{"compound": "NbTiGe", "space_group": "P4/nmm, no. 129", "method": "DFT (PBEsol)", "average volume per atom [Å^3/atom]": 16.0}
{"compound": "Ca4Zn2N2BiSb", "space_group": "I4/mmm, no. 139", "method": "PET-OMAD-S (machine-learned potential)", "average volume per atom [Å^3/atom]": 19.6}
{"compound": "Fe2NiPt", "space_group": "P4/mmm", "method": "DFT (PBEsol)", "average volume per atom [Å^3/atom]": 12.1}
{"compound": "ordered LuAl0.25Ga0.75C", "space_group": "Cm, no. 8", "method": "DFT (r2SCAN)", "average volume per atom [Å^3/atom]": 15.1}
{"compound": "ordered Cu2ZnSi0.5Ge0.5S4", "space_group": "C2, no. 5", "method": "PET-OMAD-S (machine-learned potential)", "average volume per atom [Å^3/atom]": 17.9}
{"compound": "Bi2La4AsTe", "space_group": "P2/m, no. 10", "method": "MACE-MPA-0 (machine-learned potential)", "average volume per atom [Å^3/atom]": 34.4}
{"compound": "In2GaBi3", "space_group": "P2/m", "method": "DFT (PBEsol)", "average volume per atom [Å^3/atom]": 27.3}
{"compound": "ZnCd2S3", "space_group": "Pmn2_1, no. 31", "method": "Stillinger-Weber (force field)", "average volume per atom [Å^3/atom]": 23.1}
{"compound": "La2PdPtSi2", "space_group": "Pc", "method": "MACE-MPA-0 (machine-learned potential)", "average volume per atom [Å^3/atom]": 22.6}
{"compound": "ordered Cd2Zr0.5Ti0.5O4", "space_group": "P222_1, no. 17", "method": "MACE-MPA-0 (machine-learned potential)", "average volume per atom [Å^3/atom]": 14.2}
{"compound": "SrGeF6", "space_group": "R-3m, no. 166", "method": "hybrid DFT (HSE06)", "average volume per atom [Å^3/atom]": 12.7}
{"compound": "Y5Pd4In", "space_group": "P4/mmm", "method": "DFT (PBEsol)", "average volume per atom [Å^3/atom]": 21.7}